Simulation summary

Compound  Symmetry  Case  Method  Remark  Highest Γ-point phonon frequency [cm^-1]
GaAlB3N5  R3m  -  HSEsol  without LO-TO splitting  1268
LaHfPd2Ga2  P-3m1  -  MACE-MPA-0 (machine-learned potential)  without LO-TO splitting  192
In3Al2PSb4  R3m  +3% biaxial strain in the (0001) plane, other dimensions held  PET-OMat-S (machine-learned potential)  without LO-TO splitting  387
Hf5Si  R32  on the lattice of Ti5Si  PET-OMat-S (machine-learned potential)  without LO-TO splitting  427